{"compound": "reduced-density amorphous InGaZnO4 (ρ = 5.24 g cm⁻³)", "system": "In atom (bonded to 4 O; 3.17 Å from the defect) at interstitial H (charge -1; as H on metal; nearest metals In at 1.8 Å, Zn at 2.0 Å, Zn at 2.4 Å, Zn at 2.5 Å and In at 3.2 Å)", "method": "HSE06 on r²SCAN geometries", "remark": "such values missed their lab check, which had only other elements; a learned potential made the glass; usually not the lowest form at this charge", "¹¹⁵In nuclear quadrupole coupling constant (C_Q) [MHz]": 327}